{"formula": "one adsorbed Hf atom on an Pd(100) substrate", "xc": "RPBE", "remark": "the same calculation in r2SCAN+rVV10 missed its lab check on metal adatoms; the program warned about an electronic state; the slab's magnetism may be an artefact", "adsorption energy referenced to the isolated gas-phase atom (negative if bound) [eV]": -7.567}
{"formula": "single molybdenum adatom on Cu(100) whose surface layer is a quarter Cr", "xc": "r²SCAN+rVV10", "remark": "this method missed its lab check on metal adatoms; functionals disagree on its spin; the added element's arrangement is assumed", "adsorption energy referenced to the isolated gas-phase atom (negative if bound) [eV]": -3.196}
{"formula": "single cobalt adatom on Ru(0001) whose surface layer is a quarter Ga", "xc": "r²SCAN+rVV10", "remark": "this method missed its lab check on metal adatoms; the slab's magnetism may be an artefact; the added element's arrangement is assumed", "adsorption energy referenced to the isolated gas-phase atom (negative if bound) [eV]": -3.729}
{"formula": "a single Ag adatom on Al(111) under 1.5% of biaxial compression", "xc": "DFT (PBEsol)", "remark": "the same calculation in r2SCAN+rVV10 missed its lab check on metal adatoms", "adsorption energy referenced to the isolated gas-phase atom (negative if bound) [eV]": -2.482}
{"formula": "one adsorbed Ni atom on an Nb(100) substrate", "xc": "RPBE", "remark": "the same calculation in r2SCAN+rVV10 missed its lab check on metal adatoms", "adsorption energy referenced to the isolated gas-phase atom (negative if bound) [eV]": -4.530}
{"formula": "one adsorbed Fe atom on an Rh(111) substrate", "xc": "RPBE", "remark": "the same calculation in r2SCAN+rVV10 missed its lab check on metal adatoms", "adsorption energy referenced to the isolated gas-phase atom (negative if bound) [eV]": -3.566}
{"formula": "isolated Na adatom on F-passivated Si(111) with one F per top-layer Si atom", "xc": "rev-vdW-DF2", "remark": "the same calculation in r2SCAN+rVV10 missed its lab check on metal adatoms; an idealized termination", "adsorption energy referenced to the isolated gas-phase atom (negative if bound) [eV]": -2.274}
{"formula": "Ir adatom on single-layer 1T-PtSe2", "xc": "DFT (PBEsol)", "remark": "the same calculation in r2SCAN+rVV10 missed its lab check on metal adatoms; the adatom is metastable, as it's lower once it enters or rearranges the surface", "adsorption energy referenced to the isolated gas-phase atom (negative if bound) [eV]": -4.762}
{"formula": "single Co adatom on a 1-ML pseudomorphic Ru overlayer on Ir(111)", "xc": "RPBE", "remark": "the same calculation in r2SCAN+rVV10 missed its lab check on metal adatoms; the added element's arrangement is assumed", "adsorption energy referenced to the isolated gas-phase atom (negative if bound) [eV]": -3.820}
{"formula": "single Mn adatom on clean GaAs(110)", "xc": "rev-vdW-DF2", "remark": "the same calculation in r2SCAN+rVV10 missed its lab check on metal adatoms", "adsorption energy referenced to the isolated gas-phase atom (negative if bound) [eV]": -2.147}
{"formula": "single Cr adatom on θ-TaN(0001) where NH fills every position of the next N", "xc": "RPBE", "remark": "the same calculation in r2SCAN+rVV10 missed its lab check on metal adatoms; an idealized termination", "adsorption energy referenced to the isolated gas-phase atom (negative if bound) [eV]": -1.842}
{"formula": "single O adatom on bare CoSi2(111), ending in a Si-Co-Si trilayer", "xc": "r²SCAN+rVV10", "remark": "not checked against measurements", "adsorption energy referenced to the isolated gas-phase atom (negative if bound) [eV]": -5.534}
{"formula": "lone Fe adatom on the H-terminated diamond(111) surface, one H per top-layer C atom", "xc": "r²SCAN+rVV10", "remark": "this method missed its lab check on metal adatoms", "adsorption energy referenced to the isolated gas-phase atom (negative if bound) [eV]": -0.297}
{"formula": "isolated W adatom on Ta(110) under 1.5% biaxial tensile strain", "xc": "RPBE", "remark": "the same calculation in r2SCAN+rVV10 missed its lab check on metal adatoms", "adsorption energy referenced to the isolated gas-phase atom (negative if bound) [eV]": -6.137}
{"formula": "one adsorbed Bi atom on an Mg(0001) substrate", "xc": "RPBE", "remark": "the same calculation in r2SCAN+rVV10 missed its lab check on metal adatoms", "adsorption energy referenced to the isolated gas-phase atom (negative if bound) [eV]": -2.453}
{"formula": "a single Os adatom on monolayer MoSe2", "xc": "HSE06+D3(BJ)//r²SCAN+rVV10", "remark": "the same calculation in r2SCAN+rVV10 missed its lab check on metal adatoms; the adatom is metastable, as it's lower once it enters or rearranges the surface", "adsorption energy referenced to the isolated gas-phase atom (negative if bound) [eV]": -2.475}
{"formula": "single Fe adatom supported on a MoTe2 monolayer sheet", "xc": "r²SCAN+rVV10", "remark": "this method missed its lab check on metal adatoms", "adsorption energy referenced to the isolated gas-phase atom (negative if bound) [eV]": -1.649}
{"formula": "one adsorbed Ga atom on an W(110) substrate", "xc": "DFT (PBEsol)", "remark": "the same calculation in r2SCAN+rVV10 missed its lab check on metal adatoms", "adsorption energy referenced to the isolated gas-phase atom (negative if bound) [eV]": -3.874}
{"formula": "Cl adatom on single-layer 1T-ZrS2", "xc": "rev-vdW-DF2", "remark": "not checked against measurements", "adsorption energy referenced to the isolated gas-phase atom (negative if bound) [eV]": -1.174}
{"formula": "one adsorbed Pt atom on an Ag(100) substrate", "xc": "RPBE", "remark": "the same calculation in r2SCAN+rVV10 missed its lab check on metal adatoms", "adsorption energy referenced to the isolated gas-phase atom (negative if bound) [eV]": -3.691}
{"formula": "a single H adatom on bare TaC(100)", "xc": "rev-vdW-DF2", "remark": "not checked against measurements", "adsorption energy referenced to the isolated gas-phase atom (negative if bound) [eV]": -2.465}
{"formula": "a single Al adatom on monolayer 1T-HfS2", "xc": "HSE06+D3(BJ)//r²SCAN+rVV10", "remark": "the same calculation in r2SCAN+rVV10 missed its lab check on metal adatoms; the program warned about an electronic state; may depend on the cell and k-mesh", "adsorption energy referenced to the isolated gas-phase atom (negative if bound) [eV]": -2.396}
{"formula": "a single Y adatom on Hf(0001)", "xc": "RPBE", "remark": "the same calculation in r2SCAN+rVV10 missed its lab check on metal adatoms; the slab's magnetism may be an artefact", "adsorption energy referenced to the isolated gas-phase atom (negative if bound) [eV]": -3.926}
{"formula": "one adsorbed Ni atom on an Au(111) substrate", "xc": "RPBE", "remark": "the same calculation in r2SCAN+rVV10 missed its lab check on metal adatoms", "adsorption energy referenced to the isolated gas-phase atom (negative if bound) [eV]": -2.512}